Computed values

Formula, Symmetry, Case, Method, ΔHf (EF = E_VBM + Eg/2) [eV]
SrCF, "C2/m, #12", "interstitial H, under the most favorable growth conditions for the defect", r2SCAN with HSE06 band edges, 0.90